Simulation summary

- K2BrI in P4/mmm, +6.75% shear strain between [100] and [001]: rSCAN theoretical smallest direct gap 3.966 eV